Computed values

Calculations on Fd-3m TiW(110) [bcc (110)] on F-43m ScNiBi(110) with r²SCAN+rVV10 (remark: this method failed a lab check: work of separation) yield an interfacial work of separation of 3.51 J/m2.
Calculations on Sc5MoN6 [C2/m] with r2SCAN meta-GGA yield a ρ of 5.06 g/cc, an energy relative to competing phases of 3 meV per atom, a cohesive energy of 6.44 eV per atom and a DOS(EF) of 0.12 per eV per atom.
With r²SCAN+rVV10, we obtain for the tetragonal SnO2(100)/tetragonal PdS(101) interface an interfacial work of separation of 0.853 J/m2, a d_min (film–substrate) of 2.07 angstrom and an interface dipole barrier of 0.944 eV.
Calculations on the bcc Na(110)/orthorhombic IrGe(101) interface with r²SCAN+rVV10 yield an interfacial work of separation of 1.69 J/m2, a d_min (film–substrate) of 2.83 angstrom and a Φ(Na) − Φ(IrGe) of -2.14 eV.
With r²SCAN+rVV10 with HSE06 band edges, we obtain for the Sn(100)/rock salt-type SrO(110) interface an n-SBH of 1.14 eV.
With r²SCAN+rVV10 with HSE06 band edges, we obtain for trigonal CaCd2Sb2(0001) on tetragonal BaTiO3(100) an Ev(CaCd2Sb2) - Ev(BaTiO3) of 3.49 eV and an Ec(CaCd2Sb2) - Ec(BaTiO3) of 0.782 eV.
With r2SCAN meta-GGA, we obtain for BiScO3 [C2/c] a r2SCAN electronic dielectric constant of 5.27.
With r²SCAN+rVV10, we obtain for the rhombohedral AlF3(01-12)/cubic C(100) interface an interfacial work of separation of 0.424 J/m2, a d_min (film–substrate) of 2.54 angstrom and an interface dipole barrier of 0.706 eV.
Calculations on the (111) face of TiMo7 [P4/mmm] with r2SCAN meta-GGA yield a surface formation energy of 3.3 J/m2.
With r²SCAN+rVV10, we obtain for the bcc Ta(110)/tetragonal Ta2Ni(211) interface, coincidence cell 2 an interfacial work of separation of 4.96 J/m2, a d_min (film–substrate) of 2.32 angstrom and a Φ(Ta) − Φ(Ta2Ni) of 0.366 eV.
With r²SCAN+rVV10, we obtain for I41/amd Mo2N(001) on P63/mmc Co(0001) an interfacial work of separation of 3.45 J/m2, a d_min (film–substrate) of 2.27 angstrom and a Φ(Mo2N) − Φ(Co) of -1.41 eV.
With r²SCAN+rVV10, we obtain for the fcc Pt(100)/cubic FeSi(100) interface a d_min (film–substrate) of 2.25 angstrom and an interface dipole barrier of 1.18 eV.
Calculations on the tetragonal Sn(100)/antifluorite Rh2P(100) interface, coincidence cell 3 with r²SCAN+rVV10 yield an interfacial work of separation of 3.61 J/m2, a d_min (film–substrate) of 2.60 angstrom and a Φ(Sn) − Φ(Rh2P) of -0.667 eV.
With r2SCAN meta-GGA, we obtain for Ra3Lu4O9 [R-3m] a modulus of rigidity of 62 GPa and a modulus of elasticity of 158 GPa.
With r²SCAN+rVV10 with HSE06 band edges, we obtain for SrFI on GaSe (remark: this method failed a lab check: barrier for holes) an Ev(GaSe) - Ev(SrFI) of 0.878 eV.
Calculations on the tetragonal Zr2Si(101)/tetragonal Y2BiO2(103) interface with r²SCAN+rVV10 yield an interfacial work of separation of 1.88 J/m2, a d_min (film–substrate) of 1.90 angstrom and a Φ(Zr2Si) − Φ(Y2BiO2) of -0.378 eV.